Computed values

Formula, Symmetry, Theory, Electron mass (at 5° from the normal to the bc plane) [m_e], Electron mass (at 5° from c) [m_e], Electron mass (along b) [m_e]
Ca2P2S6, "P21/c, #14", r2SCAN, 0.96, 2.0, 3.5